Calculated properties

Within PBEsol, Al8CaSr3 in Cm, monoclinic is found to have a lattice constant a of 9.950 Å, a lattice constant b of 5.747 Å and a lattice constant c of 9.981 Å.

Si incorporated on the Ga sublattice (Si_{Ga}) (site 1 of 3) in GaMn in R-3m, rhombohedral (1/13 substitution) was studied in HSE06, where its density of states within about 0.4 eV of the Fermi level equals 0.386 states/eV per atom, its spin polarisation near the Fermi level equals -57.62 % and its largest spin moment on one atom equals 3.641 μB.